First-principles data

Calculations on MgTiF6 [Fm-3m, #225] with PET-MAD-S 1.6+D3(BJ) (machine-learned potential) yield a formation energy of -3.78 eV/atom.

Calculations on Rh2NiInB [P4/mmm, #123] with DFT-PBEsol yield a formation energy of -0.38 eV/atom.

With rVV10, we obtain for Ti2HgCl4 [C2/m, #12] a formation energy of -1.42 eV/atom.

With r²SCAN+SOC, we obtain for Sr2Pd [I4/mmm, #139] a formation energy of -0.39 eV/atom.

Calculations on PdCu3 [P63/mmc] with DFT-PBEsol yield a formation energy of -0.09 eV/atom.

With DFT-r2SCAN, we obtain for GaAl6P3As4 [C2/m, #12] a formation energy of -0.27 eV/atom.

With DFT-r2SCAN, we obtain for matlockite-type BiOBr a formation energy of -1.32 eV/atom. When it is measured, the formation enthalpy is -297 kJ/mol.

Calculations on TiMoRuPt [Pmmm, #47] with PET-MAD-S 1.6 (machine-learned potential) yield a formation energy of -0.45 eV/atom.

With TM, we obtain for SnPb2SiO8 [Cmmm, #65] (remark: doubtful: it includes the strain energy of another functional's geometry) a formation energy of -1.53 eV/atom.

With RPA@r²SCAN, we obtain for Cu2P [Fm-3m, #225] a formation energy of -0.05 eV/atom.

With PET-OMat-S (machine-learned potential), we obtain for NbNiPd [I4mm, #107] a formation energy of -0.29 eV/atom.

With PET-OMAD-S (machine-learned potential), we obtain for Zr2TiN [P6_3/mmc, #194] a formation energy of -0.95 eV/atom.

With rev-vdW-DF2, we obtain for BaSn2Te3 [P-3m1] (remark: doubtful: it includes the strain energy of another functional's geometry) a formation energy of -0.77 eV/atom.

Calculations on VMn3In2C2 [P3m1, #156] with DFT (LDA) (remark: doubtful: it includes the strain energy of another functional's geometry) yield a formation energy of -0.05 eV/atom.

Calculations on MgV2F6 [C2/m, #12] with DFT (LDA) (remark: not the ground state; doubtful: it includes the strain energy of another functional's geometry) yield a formation energy of -2.80 eV/atom.

Calculations on AsP3O4F4 [P1, #1] with r²SCAN+D3(BJ)-ATM yield a formation energy of -1.94 eV/atom.

Calculations on La2ScRhZn2 [I4/mmm] with r²SCAN+D3(BJ) yield a formation energy of -0.43 eV/atom.

With PET-OMAD-S (machine-learned potential), we obtain for TaSi [Pnma, #62] a formation energy of -0.53 eV/atom.

Calculations on AuIn5 [P4/mmm, #123] with MS-B86bl yield a formation energy of -0.05 eV/atom.

With PET-OMat-S (machine-learned potential), we obtain for Y2Pt2In [Immm] a formation energy of -1.04 eV/atom.

With MACE-MPA-0 (machine-learned potential), we obtain for Sr5MgO6 [C2/m] a formation energy of -2.74 eV/atom.

Calculations on GdLiO2 [R-3m] with SevenNet-0 (machine-learned potential) yield a formation energy of -2.77 eV/atom.

With DFT-PBEsol, we obtain for Mg3ZnTe4 [Pmm2, #25] a formation energy of -0.71 eV/atom.

Calculations on In6N2P2SbAs [P1, #1] with DFT-PBEsol yield a formation energy of 0.01 eV/atom.